Crystal; System; Functional; Remark; Transition level above valence band of monolayer MoS2 (+4/+3) [eV]
S substituting for O near the interface of amorphous HfO2 on single-layer MoS2; 0.9 Å into the amorphous HfO2 from interface 2, at a site bonded to 3 Hf; TASK; "one site in one model; a metastable level in HSE06; includes a wider rearrangement of the stack; not converged with the cell's size; the same calculation in HSE06 missed its lab check"; 1.59